DFT results

Task: estimate the LAK with a full core hole on r2SCAN geometries result for an O atom (neighbours Ga at 1.81 Å (which has 4 O), Zn at 1.93 Å (4 O), Zn at 1.93 Å (4 O)) in low-density a-InGaZnO4 (ρ = 5.53 g/cm³) (non-defective cell, melt-quench realization 8, spectrum broadened by 1 eV, photon energies calibrated using the experimental ZnO peak) (remark: such values missed their lab check; a learned potential made the glass).
Answer: O K-edge absorption onset at a cross section of 0.25 Mb 532.11 eV, center of gravity of the O K-edge absorption from 528 to 548 eV 538.39 eV, E_peak (O K-edge XAS, peak 1 of 2) 535.6 eV and energy of the 2nd of 2 peaks in the O K-edge XANES 537.3 eV